Simulation summary

Task: estimate the transition-state theory on HSE06-D3(BJ)//r2SCAN+rVV10 result for the reaction Mo(CO)2(NO)* + H2 → Mo(CO)(NO)(H2)* + CO on methylated amorphous SiO2 (a model of SiOCH), with 2.8 Si-CH3 and 1.4 OH per nm², carrying the product of O-H* + Mo(MeCp)(CO)2(NO) → O-Mo(CO)2(NO)* + MeCpH (1.45 nm² cell, gas at 10 Pa) (remark: not checked against measurements; a lower path may exist; one patch of a glass that a learned potential made; the slab may have a lower form).
Answer: log10 of the net rate per site in s⁻¹, ignoring competing reactions (150 °C) -18.4, log10 of the net rate per site in s⁻¹, ignoring competing reactions (250 °C) -14.2, log10 of the net rate per site in s⁻¹, ignoring competing reactions (350 °C) -11.4 and log10 of the net rate per site in s⁻¹, ignoring competing reactions (450 °C) -9.3

Task: estimate the ωB97M-V//r2SCAN+rVV10 result for the reaction MoO2Cl2 → MoO2Cl* + Cl* (with one of the surface's O pulled off it and onto the Mo in the product's settled form) on amorphous HfO2 with 6.7 F per nm² (1.19 nm² cell) (remark: r2SCAN+rVV10 missed its lab check on barriers; includes a rearrangement of the surface; one patch of a glass that a learned potential made; the slab has a lower form).
Answer: activation barrier (from the adsorbed state) 0.42 eV

Task: estimate the optB88-vdW//r2SCAN+rVV10 result for Co(CO)3(NO) adsorbed on a full inhibitor layer of (dimethylamino)trimethylsilane (bound by SiMe3(NMe2) → SiC5H14N* + ½ H2; 1.9 per nm²) on bare (0001) face of ruthenium (1.57 nm² cell) (remark: not checked against measurements; it binds more strongly between the inhibitors).
Answer: molecular adsorption energy (negative if bound) -0.49 eV

Q: What does r2SCAN+rVV10 give for Mo(CO)6 adsorbed on a full inhibitor layer of trimethoxy(propyl)silane (bound by Si(nPr)(OMe)3 → SiC5H13O2* + CH3O*; 1.7 per nm²) on pristine (100) surface of TiN (1.78 nm² cell) (remark: not checked against measurements)?
A: The molecular adsorption energy (negative if bound) is -0.64 eV.

Task: estimate the r2SCAN+rVV10 result for H2O adsorbed on a full inhibitor layer of pyrrole (bound by pyrrole → C4H4N* + ½ H2; 4.7 per nm²) on bare (110) face of tungsten (1.48 nm² cell) (remark: this method missed its lab check on layers' densities and losses).
Answer: molecular adsorption energy (negative if bound) -0.49 eV